DFT results

In migration along the Ti-terminated Rh(111)/TiN(111) coincidence interface, matched at 16:13 surface cells, rotated by 13.9°, TiN strained by -0.4% and -0.4% by GGA-PBEsol (remark: the same calculation in r2SCAN missed its lab check; an idealized interface; metastable, as the host can rebuild around the defect) -> ΔE(In_Rh–V_Rh) vs. the lowest-energy In configuration there 1.28 eV